First-principles data

When Ba₄TeSeH₄ (#65) is calculated with PBE0, the Ba₂TeH₂–Ba₂SeH₂ mixing energy (I4/mmm endmembers as reference) is 10.61 meV atom⁻¹.